Simulation summary

## monoclinic Zr4Pt4SnGeSi2 in Pm
GGA-PBEsol results
longitudinal sound speed in the polycrystalline material: 5.011 km/s
transverse elastic wave velocity in the polycrystal: 2.599 km/s
Debye characteristic temperature from elastic data: 322.1 K

## orthorhombic Eu2Mg4SiGe3 in Amm2
BEEF-vdW results
magnetic moment per atom: 1.43 Bohr magnetons per atom